Calculated properties

| Compound | Case | Method | Remark | ¹⁷O NMR quadrupolar coupling parameter C_Q [MHz] |
|---|---|---|---|---|
| amorphous InGaZnO₄ generated with a cooling rate of 270 K/ps | O atom (bonded to 2 Ga and 2 Zn; 2.46 Å from the defect) at interstitial H (charge -1; as H on metal; nearest metals Zn at 1.7 Å, In at 1.9 Å, Zn at 2.6 Å, Ga at 2.8 Å and Ga at 3.0 Å) | LAK on r²SCAN geometries | such values missed their lab check; a learned potential made the glass; usually not the lowest form at this charge | 3.59 |